Calculated properties

crystal; space group; functional; remark; result
Nb7B4C4; Immm, no. 71; r2SCAN, for the best-conducting or the mean polarisation; above a zero of ε1 at 1.02 eV that is too damped to count; E_pl of the lowest plasmon mode (best-conducting or average polarization) 23.23 eV
CaAgGa6; P4/mmm; r2SCAN; -; net magnetization 0.00 μB per atom